Calculated properties

Within PBEsol+D3, ordered Mg0.25Zn0.75S0.5Se0.5 (space group #156) (remark: without LO-TO splitting) is found to have a highest Γ-point phonon frequency of 386 1/cm. Within GFN1-xTB (tight binding), GaIn3BN5 (space group #160) (remark: without LO-TO splitting) is found to have a highest Γ-point phonon frequency of 1037 1/cm.